DFT results

1. tetragonal YPt2Pd (P4/mmm), neutral Y vacancy, 32-atom supercell: v2-sregTM density of states within about 0.4 eV of the Fermi energy 0.801 states/eV per atom
2. orthorhombic MgNiIn(010) surface (Pnma), film 4.3 angstroms in thickness: SevenNet-l3i5 (machine-learned potential) surface energy per unit area 0.70 J/m2
3. TiWN2 (P3m1), neutral W vacancy (site 1 of 2), 32-atom cell, from the pure elements: PBEsol defect formation enthalpy ΔHf 1.39 eV
4. orthorhombic La5Ru2Zn (Fmmm), neutral N interstitial, 32-atom supercell: r²SCAN+D3(BJ) density of states within about 0.4 eV of the Fermi energy 0.807 states/eV per atom
5. Mg3Sc4 (Fmmm): SOGGA11 atomic volume 25.5 A^3/atom
6. orthorhombic CaLa2Zn (Immm): r2SCAN cell length a 3.693 Å, b lattice parameter 5.453 Å, unit cell dimension c 12.52 Å, calculated density 5.048 g/cm3, average nearest-neighbour interatomic distance 3.201 Å, shortest interatomic distance 3.170 Å
7. BaSr2Pd2 (Cmc21), (110) surface, 13.2 Å film: PBEsol electron work function 2.60 eV
8. cubic CoNiZn2 (Fm-3m): PET-OMat-S (machine-learned potential) formation energy -0.12 eV atom⁻¹
9. W2Mo2GeSi7 (P4mm), neutral W-on-Mo antisite (next to 1 Ge and 9 Si), 48-atom cell: r²SCAN+SOC density of states within about 0.4 eV of the Fermi energy 0.115 states/eV per atom
10. RhPdAs, (10-10)-oriented film, ~11 Å thick, indexed on the ordered crystal's axes, outermost Pd replaced by Cu: PBEsol+DMFT maximum dynamically screened moment of a d shell in the paramagnetic state 0.072 μ_B, maximum short-time (τ = 0) d-shell moment 1.179 μ_B, quasiparticle mass enhancement 1.082
11. tetragonal HfZr4TiSi4 (P4/m), neutral Zr vacancy, 30-atom supercell: r2SCAN density of states within about 0.4 eV of the Fermi energy 0.733 states/eV per atom
12. MgCdSe2 (P-4m2), P substituting for Se, 1 in 16: HSE06 energy of substitution 2.91 eV
13. orthorhombic SrPtH4(001) surface (Immm), film 7.0 angstroms in thickness: vdW-DF3-opt1 E_vac − E_VBM 6.22 eV
14. orthorhombic Pd2Cu3Ga8 (Cmmm): HSE06 theoretical band-gap energy 0.00 eV
15. triclinic RbSeS2 (P1): r2SCAN (remark: doubtful: it relaxed to a cell whose proportions differ from the given one's by over 8%) K0 8 GPa
16. SnGeSc4Te8 (C222): rSCAN (remark: doubtful) hole eff. mass (directional harmonic avg.) 0.444 m_e
17. SrRuP (P4/nmm), (100) surface, 10.0 Å film: HSE06 density of states within about 0.2 eV of the Fermi energy 0.521 states/eV per atom
18. ZnSiO3 ilmenite(11-20) surface, film 4.8 angstroms in thickness: HSE06 theoretical band-gap energy 4.56 eV
19. monoclinic La2Sn5 (P2/m), neutral Sn vacancy (site 2 of 6), 28-atom supercell: r2SCAN density of states within about 0.4 eV of the Fermi energy 0.509 states/eV per atom
20. rhombohedral Cd2HgZn2Se5 (R3m): HSE06 atomic volume 26.7 A^3/atom
21. monoclinic Au4Cu3In (C2/m), neutral Cu-on-Au antisite defect, 32-atom supercell, referenced to the pure elements: PBEsol (remark: doubtful: it relaxed to a cell whose proportions differ from the given one's by over 8%) defect formation enthalpy ΔHf 0.24 eV
22. trigonal NaFeO6I(11-20) surface (P312), film 5.0 angstroms in thickness: r²SCAN+rVV10 electron affinity χ 5.57 eV
23. tetragonal Y2Pd3RhGe4 (P-4m2): r2SCAN cell length a 4.082 Å, unit cell dimension c 10.80 Å
24. MgZr4N5 (I4/m), C substituting for N (next to 2 Mg and 4 Zr), 1 in 15: SevenNet-0 (machine-learned potential) energy of substitution 1.71 eV